DFT results

Task: estimate the LC-ωPBE-D3(BJ)/SMD//B3LYP-D4 result for water attack facilitated by H3PO4(aq) on the SiN_x model cluster Si(NH2)2(OH)-N(SiH3)2 with rupture of the Si–N bond (3 further explicit waters, etchant at 1 mol/L, associative path) (remark: this method missed its lab check).
Answer: relative Gibbs energy of adduct IM7 at 25 °C (separated reactants = 0) -14.7 kJ/mol, Gibbs energy of the eighth transition state relative to the separated reactants (H transfer, 25 °C) -2.4 kJ/mol, Gibbs energy of the eighth intermediate relative to the separated reactants (adduct, 25 °C) -42.3 kJ/mol, Gibbs energy of the ninth transition state relative to the separated reactants (Si-N breaks, 25 °C) -25.0 kJ/mol and Gibbs free energy of the product complex relative to the separated reactants at 25 °C -79.1 kJ/mol

Task: estimate the ωB97M-V/C-PCM//B3LYP-D4 result for H3PO4-mediated Si–N bond scission in the SiCN model cluster Si(NH2)3-NHSi(CH3)3 in water (3 further explicit waters, etchant at 1 mol/L, associative path) (remark: this method missed its lab check).
Answer: relative Gibbs energy of adduct IM7 at 25 °C (separated reactants = 0) -63.1 kJ/mol, Gibbs energy of the eighth transition state relative to the separated reactants (H transfer, 25 °C) -53.6 kJ/mol, Gibbs energy of the eighth intermediate relative to the separated reactants (adduct, 25 °C) -52.5 kJ/mol, Gibbs energy of the ninth transition state relative to the separated reactants (Si-N breaks, 25 °C) -45.0 kJ/mol and Gibbs free energy of the product complex relative to the separated reactants at 25 °C -87.2 kJ/mol

Q: What does PBE0-D3(BJ)/SMD//B3LYP-D4 give for the aqueous cleavage of the Si-N bond of Si(NH2)F2-NHSiH3 (a cluster model of silicon nitride) by water (helped by H3PO4) (3 further explicit waters, etchant at 1 mol/L, associative path) (remark: this method missed its lab check)?
A: The relative Gibbs energy of adduct IM7 at 25 °C (separated reactants = 0) is -53.7 kJ/mol, the Gibbs energy of the eighth transition state relative to the separated reactants (Si-N breaks, 25 °C) is -7.0 kJ/mol and the Gibbs free energy of the product complex relative to the separated reactants at 25 °C is -61.5 kJ/mol.

Task: estimate the PBE0-D3(BJ)/SMD//B3LYP-D4 result for the aqueous cleavage of the Si-N bond of SiF3-NHSiH3 (a cluster model of silicon nitride) by water (helped by H2PO4⁻) (3 further explicit waters, etchant at 1 mol/L, associative path) (remark: this method missed its lab check).
Answer: relative Gibbs energy of adduct IM7 at 25 °C (separated reactants = 0) -27.1 kJ/mol, Gibbs energy of the eighth transition state relative to the separated reactants (Si-N breaks, 25 °C) -4.3 kJ/mol and Gibbs free energy of the product complex relative to the separated reactants at 25 °C -43.7 kJ/mol